{"formula": "La3 N6 V2", "sg": "I4/mmm", "case": "(101)-oriented surface, t_film = 7.6 Å", "xc": "PBEsol+DMFT", "maximum PM-phase persistent d-shell moment [Bohr magnetons]": 0.242, "largest equal-time local magnetic moment of any d shell [Bohr magnetons]": 1.615, "mass enhancement factor": 1.204}
{"formula": "Cr2 Sn1 Te4", "sg": "I41/amd", "case": "neutral Sn vacancy defect (VSn), 28-site supercell", "xc": "PBEsol+DMFT", "maximum PM-phase persistent d-shell moment [Bohr magnetons]": 3.593, "largest equal-time local magnetic moment of any d shell [Bohr magnetons]": 3.775}
{"formula": "Al5 La1 Rh1", "sg": "P4/mmm", "case": "Zn atom occupying an Al lattice site (ZnAl) (3-fold site), site fraction 1/20", "xc": "PBEsol+DMFT", "maximum PM-phase persistent d-shell moment [Bohr magnetons]": 0.037, "largest equal-time local magnetic moment of any d shell [Bohr magnetons]": 1.112}
{"formula": "Ga3 Pt1 Ru2", "sg": "P4/mmm", "case": "neutral Ga vacancy defect (VGa) (next to 6 Ga, 4 Pt and 4 Ru), 24-site supercell", "xc": "PBEsol+DMFT", "maximum PM-phase persistent d-shell moment [Bohr magnetons]": 0.197, "largest equal-time local magnetic moment of any d shell [Bohr magnetons]": 1.474}
{"formula": "I6 K1 Mn1 Sb1", "sg": "P312", "case": "neutral K self-interstitial (K_i), 27-site supercell", "xc": "PBEsol+DMFT", "maximum PM-phase persistent d-shell moment [Bohr magnetons]": 4.861, "largest equal-time local magnetic moment of any d shell [Bohr magnetons]": 4.875}
{"formula": "Co1 Cr1 P2", "sg": "P21/m", "case": "(010)-oriented surface, t_film = 10.7 Å", "xc": "PBEsol+DMFT", "maximum PM-phase persistent d-shell moment [Bohr magnetons]": 1.497, "largest equal-time local magnetic moment of any d shell [Bohr magnetons]": 2.419}
{"formula": "HfCo2B2", "sg": "I4/mmm", "xc": "PBEsol+DMFT", "maximum PM-phase persistent d-shell moment [Bohr magnetons]": 0.073, "largest equal-time local magnetic moment of any d shell [Bohr magnetons]": 1.422}
{"formula": "Al2 O1 Ti6", "sg": "P-3m1", "case": "(0001)-oriented surface, t_film = 9.3 Å", "xc": "PBEsol+DMFT", "maximum PM-phase persistent d-shell moment [Bohr magnetons]": 0.496, "largest equal-time local magnetic moment of any d shell [Bohr magnetons]": 1.708, "mass enhancement factor": 1.393}
{"formula": "Cr1 F6 Ga1 In1", "sg": "C2", "case": "neutral In self-interstitial (In_i), 27-site supercell", "xc": "PBEsol+DMFT", "maximum PM-phase persistent d-shell moment [Bohr magnetons]": 3.941, "largest equal-time local magnetic moment of any d shell [Bohr magnetons]": 3.968}
{"formula": "Ir1 Ni1 Sb2 Sr1", "sg": "P4/nmm", "case": "(100)-oriented surface, t_film = 6.8 Å", "xc": "PBEsol+DMFT", "maximum PM-phase persistent d-shell moment [Bohr magnetons]": 0.135, "largest equal-time local magnetic moment of any d shell [Bohr magnetons]": 0.980, "mass enhancement factor": 1.236}
{"formula": "Fe3 Ni5 Pt2", "sg": "P4/mmm", "xc": "PBEsol+DMFT", "maximum PM-phase persistent d-shell moment [Bohr magnetons]": 2.397, "largest equal-time local magnetic moment of any d shell [Bohr magnetons]": 2.693}
{"formula": "Fe1 Ir2 Mg1", "sg": "Fm-3m", "case": "(110)-oriented surface, t_film = 6.4 Å", "xc": "PBEsol+DMFT", "maximum PM-phase persistent d-shell moment [Bohr magnetons]": 2.550, "largest equal-time local magnetic moment of any d shell [Bohr magnetons]": 2.799}
{"formula": "Co3PtNi3", "sg": "P63/m", "xc": "PBEsol+DMFT", "maximum PM-phase persistent d-shell moment [Bohr magnetons]": 1.074, "largest equal-time local magnetic moment of any d shell [Bohr magnetons]": 1.715, "mass enhancement factor": 2.468}
{"formula": "Mn1 O5 Se2", "sg": "C2/c", "xc": "PBEsol+DMFT", "maximum PM-phase persistent d-shell moment [Bohr magnetons]": 4.859, "largest equal-time local magnetic moment of any d shell [Bohr magnetons]": 4.873}
{"formula": "pyrochlore Y2Mo2O7", "xc": "PBEsol+DMFT", "maximum PM-phase persistent d-shell moment [Bohr magnetons]": 1.671, "largest equal-time local magnetic moment of any d shell [Bohr magnetons]": 2.144}
{"formula": "Ag3 Co1 Cu2", "sg": "C2/m", "xc": "PBEsol+DMFT", "maximum PM-phase persistent d-shell moment [Bohr magnetons]": 1.590, "largest equal-time local magnetic moment of any d shell [Bohr magnetons]": 1.828, "mass enhancement factor": 6.955}
{"formula": "NbAlC", "sg": "P4/nmm", "case": "neutral Nb vacancy, 48-atom cell", "xc": "PBEsol+DMFT", "maximum PM-phase persistent d-shell moment [Bohr magnetons]": 0.090, "largest equal-time local magnetic moment of any d shell [Bohr magnetons]": 1.671}
{"formula": "Co3 Ni5 Ti1", "sg": "Imm2", "xc": "PBEsol+DMFT", "maximum PM-phase persistent d-shell moment [Bohr magnetons]": 0.770, "largest equal-time local magnetic moment of any d shell [Bohr magnetons]": 1.610, "mass enhancement factor": 2.079}
{"formula": "Fe4Co3", "sg": "I4/mmm", "xc": "PBEsol+DMFT", "maximum PM-phase persistent d-shell moment [Bohr magnetons]": 2.390, "largest equal-time local magnetic moment of any d shell [Bohr magnetons]": 2.666}
{"formula": "Ru3CoRh2Al6", "sg": "Cmmm", "case": "neutral Ru vacancy (site 2 of 2), 36-atom cell", "xc": "PBEsol+DMFT", "maximum PM-phase persistent d-shell moment [Bohr magnetons]": 0.226, "largest equal-time local magnetic moment of any d shell [Bohr magnetons]": 1.381}
{"formula": "Ag2 S6 Te1 V3", "sg": "P-62m", "case": "N atom occupying a S lattice site (N_S) (4-fold site), x_N = 5.56%", "xc": "PBEsol+DMFT", "maximum PM-phase persistent d-shell moment [Bohr magnetons]": 0.335, "largest equal-time local magnetic moment of any d shell [Bohr magnetons]": 1.851}
{"formula": "Mg3MnO4", "sg": "Pmmm", "case": "F substituting for O (site 1 of 3), 1 in 16", "xc": "PBEsol+DMFT", "maximum PM-phase persistent d-shell moment [Bohr magnetons]": 4.845, "largest equal-time local magnetic moment of any d shell [Bohr magnetons]": 4.861}
{"formula": "Mg1 Mn4 Se6 Zn1", "sg": "Amm2", "xc": "PBEsol+DMFT", "maximum PM-phase persistent d-shell moment [Bohr magnetons]": 4.824, "largest equal-time local magnetic moment of any d shell [Bohr magnetons]": 4.842}
{"formula": "Ag2Fe2Rh8Al3Ga", "sg": "I4/mmm", "xc": "PBEsol+DMFT", "maximum PM-phase persistent d-shell moment [Bohr magnetons]": 2.968, "largest equal-time local magnetic moment of any d shell [Bohr magnetons]": 3.108}
{"formula": "Al1 Co1 Ir1 Ti1", "sg": "P4mm", "xc": "PBEsol+DMFT", "maximum PM-phase persistent d-shell moment [Bohr magnetons]": 0.302, "largest equal-time local magnetic moment of any d shell [Bohr magnetons]": 1.565, "mass enhancement factor": 1.373}
{"formula": "Ni3 Rh2", "sg": "R-3m", "xc": "PBEsol+DMFT", "maximum PM-phase persistent d-shell moment [Bohr magnetons]": 0.310, "largest equal-time local magnetic moment of any d shell [Bohr magnetons]": 1.288, "mass enhancement factor": 1.792}
{"formula": "FeCo3B2", "sg": "Fmm2", "xc": "PBEsol+DMFT", "maximum PM-phase persistent d-shell moment [Bohr magnetons]": 1.463, "largest equal-time local magnetic moment of any d shell [Bohr magnetons]": 2.160, "mass enhancement factor": 2.243}
{"formula": "ZnNi2Se4", "sg": "I41/amd", "case": "Ga substituting for Zn, 1 in 4", "xc": "PBEsol+DMFT", "maximum PM-phase persistent d-shell moment [Bohr magnetons]": 0.283, "largest equal-time local magnetic moment of any d shell [Bohr magnetons]": 1.123}
{"formula": "Al6 Ga4 Hf1 Ti1", "sg": "I-42m", "xc": "PBEsol+DMFT", "maximum PM-phase persistent d-shell moment [Bohr magnetons]": 0.108, "largest equal-time local magnetic moment of any d shell [Bohr magnetons]": 1.653, "mass enhancement factor": 1.041}
{"formula": "Cd2 Mn1 O6 Sb1", "sg": "C2/m", "case": "Cu atom occupying a Cd lattice site (CuCd), site fraction 1/8", "xc": "PBEsol+DMFT", "remark": "not the ground state", "maximum PM-phase persistent d-shell moment [Bohr magnetons]": 3.906, "largest equal-time local magnetic moment of any d shell [Bohr magnetons]": 3.984}
{"formula": "Hf2Co6B", "sg": "Fm-3m", "case": "(111) surface, 8.6 Å film", "xc": "PBEsol+DMFT", "maximum PM-phase persistent d-shell moment [Bohr magnetons]": 0.517, "largest equal-time local magnetic moment of any d shell [Bohr magnetons]": 1.486, "mass enhancement factor": 1.804}
{"formula": "MnFeSn4", "sg": "I422", "case": "Re substituting for Mn, 1 in 4", "xc": "PBEsol+DMFT", "maximum PM-phase persistent d-shell moment [Bohr magnetons]": 3.002, "largest equal-time local magnetic moment of any d shell [Bohr magnetons]": 3.273}